InGaNAs, (11-20) film, about 8 Å thick (on the ordered crystal's own axes), with P for the outermost As by PBE → average nearest-neighbour interatomic distance 2.085 angstrom, thickness between the outermost atoms 6.540 angstrom, substituent–host NN distance in the slab 2.314 angstrom
Mg4ZnO5 in Immm, (010) surface, 6.3 Å film by PBEsol → average nearest-neighbour interatomic distance 2.097 angstrom, z_max − z_min of the slab's atomic positions 4.295 angstrom, minimum nearest-neighbour distance 2.069 angstrom
Ga₃P₂As(11-20) slab in P3m1, 7.8 Å thick layer by PBEsol → average nearest-neighbour interatomic distance 2.350 angstrom, z_max − z_min of the slab's atomic positions 6.596 angstrom, minimum nearest-neighbour distance 2.320 angstrom
Sn₃Te₂(010) slab in P2₁/m, 6.0 Å thick layer by PBE → average nearest-neighbour interatomic distance 2.937 angstrom, z_max − z_min of the slab's atomic positions 4.251 angstrom, minimum nearest-neighbour distance 2.888 angstrom
BaCu2As2 in I4/mmm, (100) surface, 8.4 Å film by PBEsol → average nearest-neighbour interatomic distance 2.556 angstrom, z_max − z_min of the slab's atomic positions 6.709 angstrom, minimum nearest-neighbour distance 2.350 angstrom
wurtzite AlSb in P63mc, (10-10) surface, 7.6 Å film by PBE → average nearest-neighbour interatomic distance 2.654 angstrom, z_max − z_min of the slab's atomic positions 5.681 angstrom, minimum nearest-neighbour distance 2.614 angstrom
zinc-blende InSb in F-43m, (110) surface, 14.1 Å film by PBE → average nearest-neighbour interatomic distance 2.861 angstrom, z_max − z_min of the slab's atomic positions 12.32 angstrom, minimum nearest-neighbour distance 2.846 angstrom
PtNiGe2 in P21/m, (010) surface, 7.2 Å film by PBEsol → average nearest-neighbour interatomic distance 2.365 angstrom, z_max − z_min of the slab's atomic positions 5.520 angstrom, minimum nearest-neighbour distance 2.305 angstrom
NbWS4 in Pmma, sheet, 1 layer by r2SCAN+D3(BJ) → average nearest-neighbour interatomic distance 2.419 angstrom, thickness between the outermost atoms 3.124 angstrom, unit-cell edge length a 3.263 angstrom, lattice constant b 5.664 angstrom
InGaMgO4 in R3m, (11-20) surface, 8.4 Å film by PBEsol → average nearest-neighbour interatomic distance 1.956 angstrom, z_max − z_min of the slab's atomic positions 6.925 angstrom, minimum nearest-neighbour distance 1.849 angstrom
AgBiS2 in R-3m, (11-20) surface, 6.0 Å film by PBEsol → average nearest-neighbour interatomic distance 2.635 angstrom, z_max − z_min of the slab's atomic positions 4.017 angstrom, minimum nearest-neighbour distance 2.580 angstrom
ordered AlP₀.₅As₀.₅(11-20) slab in R3m, 9.9 Å thick layer by PBE → average nearest-neighbour interatomic distance 2.386 angstrom, z_max − z_min of the slab's atomic positions 8.560 angstrom, minimum nearest-neighbour distance 2.333 angstrom